First-principles data

Formula; Case; Method; r(Au–O_sulfuryl) [Å]; Au–O distance to the hydroxido ligand [Å]; Shortest Au–O(aqua) bond length [Å]; Longest Au–OH2 bond length [Å]
[Au(SO4)(OH)(H2O)2] in water; "square planar, singlet, ligand bound by 1 sulfuryl O; ligand, in any protonation state: sulfate"; B3LYP-D4/C-PCM with no outer waters; 1.978; 1.949; 2.062; 2.073